Calculated properties

1. O at the coincidence-site interface formed by joining Cu(111) to W(110), most stable site, 1 solute atom per 1.11 nm² of interface area, commensurate at 10:8 surface cells, rotation 5.3°, ε(W) = -0.3% and -2.3%: r²SCAN (remark: an idealized interface, with no sites tried inside the W) distance from the O solute to the nearest W atom 2.00 angstrom, distance from the O solute to the nearest Cu atom 2.14 angstrom, Bader charge of solute O -1.18 e, V_Vor(O solute) 11.8 Å³